Simulation summary

crystal; space group; system; theory; remark; result
polar orthorhombic hafnium oxide; Pca21; complex formed by an O monovacancy and Ti replacing Hf (V_O–Ti_Hf), charge +1, spin 1/2, on the O site with 4 Hf at a mean 2.18 Å, about C1 symmetry, nucleus: Ti with 6 O at 1.91 to 2.30 Å, part of the defect and with the most spin; hybrid DFT (HSE06); "transition-metal guests' couplings missed their lab check; much of the isotropic part may be the PAW potential's error; the electron may be partly the host's own; the orbital term is left out, and may be large"; isotropic hyperfine parameter a for ⁴⁷Ti 27.2 MHz
bare TiN(100) surface; -; C atom (bonded to 3 H, and to Ti of the surface) of intact adsorbed CH3, coverage 0.86 per nm²; r2SCAN on r2SCAN+rVV10 geometries; the hole is probably overscreened in this small cell; "atoms-in-molecules (AIM) charge on C with the core vacancy present and its charge counted -1.19 e; number of electrons gained by the adsorbate on core-hole formation from Bader analysis, which overestimates the charge transfer 0.42"
cubic ruthenium aluminide; Pm-3m; vanadium replacing Al; PBEsol on r2SCAN geometries; not checked against measurements; V impurity formation energy, referenced to bulk V and bulk Al 0.02 eV
orthorhombic iridium monosilicide; Pnma; vacancy-assisted La migration, on Si's site, paired with a vacancy of Si, axes b < a < c, rich limits set by the pure elements or spontaneous vacancies, ignoring other compounds; optB86b-vdW on r2SCAN geometries; "the same calculation in r2SCAN missed its lab check; may not be converged with the cell's size; an upper bound; diffusion in real samples may be far faster"; "Q with thermal equilibrium vacancies (Ir-rich limit) 1.82 eV; Q with thermal equilibrium vacancies (Si-rich limit) 3.11 eV"